Compound  System  Functional  Remark  Closest H···Si contact, H of the molecule to Si of the surface [Å]  net Bader charge of the adsorbed molecule [e]
a-SiO₂ surface terminated by 4.1 Si-CH₃ nm⁻²  (1-ethyl-1,4-cyclohexadiene)(ethylbenzene)ruthenium adsorbed, cell footprint 1.45 nm²  r²SCAN+rVV10  one patch of a glass that a learned potential made; the slab may have a lower form  3.03  0.02